Simulation summary

Formula, Symmetry, Case, Theory, Work function [eV]
IrPtNi2Al4, I4mm, "(100) surface, 10.1 Å film", PBEsol, 4.9
MnCo2Al, -, "film with its surfaces parallel to the (110) planes, t ≈ 10 Å, outermost Al atoms replaced with Sn", LDA, 4.7
BaMg5Ga2 (100), Immm, t_film = 11.2 Å, optB88-vdW, 3.6
NbIr2Cu (100), I4/mmm, t_film = 3.9 Å, PBEsol, 5.1